amorphous In-Ga oxide (In:Ga = 3:1), In atom (bonded to 6 O; 3.07 Å from the defect) at an O vacancy holding two H (charge +2; as one H on metal and a hydroxyl; the missing O was bonded to 3 In and 1 Ga; nearest metals In at 2.1 Å, Ga at 2.2 Å, In at 2.2 Å, In at 2.5 Å and In at 3.4 Å); HSE06 on r2SCAN geometries (remark: such values missed their lab check, which had only other elements; a learned potential made the glass); ¹¹⁵In nuclear quadrupole coupling constant (C_Q) -200 MHz
a-InGaZnO (In:Ga:Zn = 3:1:1), In atom (bonded to 6 O; 2.81 Å from the defect) at interstitial H (charge +1; as a hydroxyl; nearest metals In at 2.6 Å, Ga at 2.7 Å, In at 2.7 Å, In at 2.8 Å and In at 2.8 Å); r²SCAN (remark: such values missed their lab check, which had only other elements; a learned potential made the glass); ¹¹⁵In nuclear quadrupole coupling constant (C_Q) -189 MHz; quadrupolar asymmetry parameter η_Q 0.36
amorphous In-Ga mixed oxide with a molar In-to-Ga ratio of 1:2, In atom (bonded to 5 O at 2.10 to 2.26 Å), defect-free quenched configuration #6; r²SCAN (remark: such values missed their lab check, which had only other elements; a learned potential made the glass; the sign means little, as η is near 1); ¹¹⁵In nuclear quadrupole coupling constant (C_Q) -223 MHz; quadrupolar asymmetry parameter η_Q 0.90
a-InGaZnO (In:Ga:Zn = 2:1:3), In atom (bonded to 5 O; to 6 O without the defect; 2.16 Å from the defect) at an O vacancy (charge +2; the missing O was bonded to 3 In and 1 Zn; nearest metals Zn at 2.1 Å, In at 2.2 Å, In at 2.4 Å, In at 2.6 Å and In at 3.5 Å); HSE06 on r2SCAN geometries (remark: such values missed their lab check, which had only other elements; a learned potential made the glass; includes a lasting rearrangement of the glass); ¹¹⁵In nuclear quadrupole coupling constant (C_Q) 263 MHz
amorphous In-Ga mixed oxide with a molar In-to-Ga ratio of 1:5, In atom (bonded to 6 O; 4.00 Å from the defect) at an O vacancy holding one H (charge +1; as H on metal; the missing O was bonded to 1 In and 2 Ga; nearest metals Ga at 2.0 Å, In at 2.1 Å, Ga at 3.0 Å, Ga at 3.1 Å and Ga at 3.6 Å); r²SCAN (remark: such values missed their lab check, which had only other elements; a learned potential made the glass); ¹¹⁵In nuclear quadrupole coupling constant (C_Q) 189 MHz; quadrupolar asymmetry parameter η_Q 0.67
glassy In2O3, In atom (bonded to 6 O; 2.68 Å from the defect) at interstitial H (charge -1; as a hydroxyl; nearest metals In at 2.5 Å, In at 2.7 Å, In at 2.8 Å, In at 2.9 Å and In at 2.9 Å); LAK on r2SCAN geometries (remark: such values missed their lab check, which had only other elements; a learned potential made the glass; it may ionize in a larger cell; metals trap two of the electrons, and in HSE06 such forms are almost never as stable as charge +1; includes a lasting rearrangement of the glass); ¹¹⁵In nuclear quadrupole coupling constant (C_Q) 346 MHz
low-density a-InGaZnO4 (ρ = 4.75 g/cm³), In atom (bonded to 5 O; 3.65 Å from the defect) at an O vacancy with one H 3.0 Å away (charge -1; as H on metal; the missing O was bonded to 2 In and 1 Zn; the metals nearest to the vacant site are In at 1.4 Å, In at 2.4 Å, Zn at 2.6 Å, Ga at 3.1 Å and In at 3.7 Å); r²SCAN (remark: such values missed their lab check, which had only other elements; a learned potential made the glass; metals trap two of the electrons, and in HSE06 such forms are almost never as stable as charge +1); ¹¹⁵In nuclear quadrupole coupling constant (C_Q) 342 MHz; quadrupolar asymmetry parameter η_Q 0.24
amorphous In-Zn oxide (In:Zn = 5:1), In atom (bonded to 6 O at 2.08 to 2.23 Å), defect-free, quenched sample 3; r²SCAN (remark: such values missed their lab check, which had only other elements; a learned potential made the glass); ¹¹⁵In nuclear quadrupole coupling constant (C_Q) 141 MHz; quadrupolar asymmetry parameter η_Q 0.59
a-InGaZnO (In:Ga:Zn = 4:1:1), In atom (bonded to 6 O; 3.68 Å from the defect) at interstitial H (charge -1; as a hydroxyl; nearest metals In at 2.6 Å, In at 2.7 Å, In at 2.7 Å, In at 3.0 Å and In at 3.1 Å); HSE06 on r2SCAN geometries (remark: such values missed their lab check, which had only other elements; a learned potential made the glass; it may ionize in a larger cell; metals trap two of the electrons, and in HSE06 such forms are almost never as stable as charge +1); ¹¹⁵In nuclear quadrupole coupling constant (C_Q) -79 MHz
a-InGaZnO (In:Ga:Zn = 5:1:3), In atom (neighbours O at 2.07, 2.13, 2.14, 2.16 and 2.26 Å; nearest metal Zn at 3.09 Å; 3.61 Å from the defect) at interstitial H (charge +1; as a hydroxyl; nearest metals In at 2.5 Å, In at 2.6 Å, Zn at 2.6 Å, In at 2.7 Å and Zn at 2.7 Å); HSE06 on r2SCAN geometries (remark: such values missed their lab check, which had only other elements; a learned potential made the glass); ¹¹⁵In nuclear quadrupole coupling constant (C_Q) 282 MHz; quadrupolar asymmetry parameter η_Q 0.80
amorphous In-Ga-Zn oxide (In:Ga:Zn = 2:3:1), In atom (bonded to 5 O; 3.21 Å from the defect) at interstitial H (charge -1; as a hydroxyl; nearest metals Ga at 2.3 Å, Ga at 2.3 Å, Ga at 2.7 Å, In at 2.8 Å and In at 2.9 Å); r²SCAN (remark: such values missed their lab check, which had only other elements; a learned potential made the glass; metals trap two of the electrons, and in HSE06 such forms are almost never as stable as charge +1); ¹¹⁵In nuclear quadrupole coupling constant (C_Q) 250 MHz; quadrupolar asymmetry parameter η_Q 0.34
amorphous In-Ga-Zn oxide (In:Ga:Zn = 10:1:1), In atom (bonded to 5 O; 3.38 Å from the defect) at interstitial H (charge -1; as a hydroxyl; nearest metals In at 2.6 Å, In at 2.6 Å, In at 2.8 Å, In at 2.9 Å and Zn at 2.9 Å); HSE06 on r2SCAN geometries (remark: such values missed their lab check, which had only other elements; a learned potential made the glass; metals trap two of the electrons, and in HSE06 such forms are almost never as stable as charge +1; includes a lasting rearrangement of the glass); ¹¹⁵In nuclear quadrupole coupling constant (C_Q) -144 MHz